| Compound | Symmetry | System | Method | Remark | Result |
|---|---|---|---|---|---|
| La2Rh2In3 | C2/m, #12 | - | DFT-PBEsol | - | formation energy per atom -0.65 eV per atom |
| Mg3Ag4Al | I4/mmm | Cd substituting for Mg (14-fold site), 1 in 15 | DFT-r2SCAN | - | energy of substitution 0.30 eV |
| ScCuAg4 | R3m, #160 | - | DFT-PBEsol | - | DOS within ~0.4 eV of E_F 0.533 states/eV per atom |
| CsScS2 | P6_3/mmc, #194 | (11-20) surface, thickness t = 3.8 Å | r2SCAN+rVV10 | - | computed minimum direct energy gap 3.119 eV |
| Co2PdNi2 | I4/mmm, #139 | (1 1 0) surface, thickness t = 7.2 Å | DFT-HSE06 | doubtful: the cells may be in different spin or electronic states, so their differences needn't come from the stated change | DOS within ~0.2 eV of E_F 0.223 states/eV per atom; spin polarization near the Fermi level -11.86 %; largest atomic spin magnetic moment 2.286 Bohr magnetons |
| Rb2AlGaSe3S | P1, #1 | - | PET-MAD-S 1.6 (machine-learned potential) | - | arithmetic mean of the Voigt and Reuss shear moduli 8.55 GPa; Young's modulus E in the Hill approximation 21.77 GPa; highest zone-center phonon frequency of the computed cell 441.9 cm⁻¹; ΔH_mix relative to Rb2Al2Se3S (P1) and Rb2Ga2Se3S (P1) 0.391 meV/atom; Voigt-Reuss-Hill Poisson ratio ν_VRH 0.274; longitudinal wave velocity of the polycrystalline aggregate 2.773 km s⁻¹ |
| TaCoNi | I4mm | (100) surface, 6.2 Å film | DFT (LDA) | - | magnetic moment 0.09 μB per atom |
| Ti2Ta2NbRu5 | P4/mmm, #123 | (1 1 0) surface, thickness t = 8.6 Å | MGGAC | - | DOS within ~0.2 eV of E_F 0.629 states/eV per atom |